First-principles data

Crystal  Space group  System  Theory  Calculated band gap [eV]
Pt4Ni5  -  thin (100)-oriented layer, roughly 8 Å in thickness, corresponding to a {110} face of the cubic parent  DFT-HSE06  0.00
(100) tetragonal ScZrS surface  P4/nmm  slab thickness = 7.2 Å  DFT-HSE06  0.00